Computed values

Within SCAN, CoNiAl2 [Fm-3m] is found to have a volume of 11.6 Å³/atom.
Ta [Im-3m] was studied in CHGNet 0.3.0 (machine-learned potential), where its shear modulus (Hill average) equals 26.91 GPa, its Young's modulus (Hill average) equals 77.17 GPa, its elastic constant C11 equals 225.4 GPa, its elastic constant C12 equals 179.6 GPa, its elastic constant C44 equals 29.94 GPa and its Poisson's ratio (Hill average) equals 0.434. Experimentally, it has a shear modulus of 68.6 GPa (bcc), a Young's modulus of 186.2 GPa (bcc), a C11 of 260.23 GPa (cubic, single crystal, 298 K), a C12 of 161.1 GPa (bcc, single crystal, 300 K), a C44 of 82.5 GPa (single crystal) and a Poisson's ratio of 0.35 (body-centered cubic).
Pb2FeTaO6 [P4/mmm] was studied in r2SCAN meta-GGA (remark: not the ground state; doubtful: the k-mesh, or the interpolation on it, may be too coarse), where its magnetic moment equals 0.49 μB/atom.
Within rVV10, CdPtSn [F-43m] is found to have a volume of 23.2 Å³/atom.
Cr3Si-type Nb3Pt (-1% biaxial strain in the (110) plane) was studied in DFT (PBEsol), where its density of states within about 0.2 eV of the Fermi level equals 1.238 states/eV per atom, its energy relative to the unstrained cell equals 3.561 meV/atom and its mean in-plane stress, positive in tension equals -3.534 GPa.
Within HSE06 hybrid DFT, Ag9Pt [Pmmm] is found to have a formation energy of 0.00 eV/atom.
tetragonal rutile VO2 (-1.2% uniaxial strain along [110]) was studied in DFT (PBEsol), where its magnetic moment equals 0.33 μB/atom.
YGa3 [Pm-3m] (-3% biaxial strain in the (001) plane) was studied in DFT-LDA, where its computed band gap equals 0.00 eV.
MgSn5Se6 [C2/m] was studied in HSE06 hybrid DFT, where its computed smallest direct gap equals 0.592 eV.
Within r2SCAN meta-GGA, V3Cr5 [P4/mmm] (+2% biaxial strain in the (110) plane) is found to have a density of states within about 0.2 eV of the Fermi level of 0.607 states/eV per atom and a mean in-plane stress, positive in tension of 6.434 GPa.
Ti2Ru3Ni2Al3 [P4mm] was studied in DFT (PBEsol), where its volume equals 13.1 Å³/atom.
Within HSE06 hybrid DFT, NaAgBaFeV2O8 [P3m1] (+1% biaxial strain in the (0001) plane) is found to have a lattice constant a of 5.582 Å, a lattice constant c of 6.903 Å, a density of 4.938 g/cm³, a mean distance to the nearest neighbour of 1.883 Å and a strain normal to the (0001) plane of -0.723 %.
Within MACE-MPA-0 (machine-learned potential), WVO4 [I41md] (+3% uniaxial strain along [100]) is found to have a volume of 11.7 Å³/atom.
Ag2MgC2O6 [R-3] was studied in rSCAN (remark: doubtful), where its hole mass (harmonic mean over directions) equals 4.102 m_e.
Within r2SCAN meta-GGA, V2W7 [P-3m1] is found to have a lattice constant a of 4.427 Å, a lattice constant c of 8.143 Å, a density of 16.69 g/cm³ and a mean distance to the nearest neighbour of 2.704 Å.
Within HSE06 hybrid DFT, C6H12O6Re2S2 [P-1] (at 4 GPa) is found to have a computed band gap of 3.05 eV.
Within r2SCAN+SOC, MoAl [Pmma] is found to have a computed band gap of 0.00 eV.
Within r2SCAN meta-GGA, Zr2AgNi3In2 [P-4m2] (-1.5% uniaxial strain along [001]) is found to have a lattice constant a of 4.516 Å, a lattice constant c of 6.412 Å, a density of 8.837 g/cm³, a mean distance to the nearest neighbour of 2.734 Å, a shortest distance from Ni to its first shell of neighbours of 2.698 Å and a longest distance from Ni to its first shell of neighbours of 3.206 Å.
Within PBEsol+SOC, Fe3As [Pm-3n] is found to have a magnetic moment of 1.68 μB/atom.
Within DFT (PBEsol), Ta2Ag3 [I4/mmm] is found to have a density of states within about 0.2 eV of the Fermi level of 0.750 states/eV per atom, a shear modulus (Hill average) of 49.30 GPa, a Young's modulus (Hill average) of 134.5 GPa, an elastic constant C11 of 246.9 GPa, an elastic constant C12 of 119.1 GPa and an elastic constant C13 of 133.9 GPa.
Within rev-vdW-DF2, ZrSn3S7Te [P3m1] (-0.8% uniaxial strain along [1-100]) is found to have a density of states within about 0.4 eV of the Fermi level of 0.220 states/eV per atom, an energy relative to the unstrained cell of 0.430 meV/atom and a uniaxial stress, positive in tension of -0.737 GPa.
Within PET-MAD-S 1.6 (machine-learned potential), Ca3Lu3As2PS3 [Cm] is found to have a bulk modulus of 68 GPa.
CeGa [Pm-3m] was studied in DFT-LDA (remark: doubtful: it includes the strain energy of another functional's geometry), where its energy relative to the Cmcm structure equals -6.49 meV/atom.
Within MACE-MPA-0 (machine-learned potential), ScAu6Zn [C2/m] (C2/m order) is found to have a transverse speed of sound in a polycrystal of 1.081 km/s and an elastic Debye temperature of 140.0 K.